Simulation summary

The (11-20) surface of wurtzite BeSe [P63mc] (7.3 Å film) was studied in rSCAN, where its calculated minimum direct band gap equals 3.691 eV. In experiments on bulk BeSe (zincblende, F-43m), the smallest direct gap is 5.5 eV (direct gap at zone centre).